[r2SCAN] β-Si₃N₄, Os on the Si site, spin magnetic moments of 1 and 0 μB in charge states -1 and -2, respectively, metastable in charge state -1 (remark: one charge is never the lowest (negative U); the spin is unsure): ΔQ (-1/-2) = 2.32 amu^½ Å, peak atomic displacement for the -1/-2 charge-state pair = 0.15 Å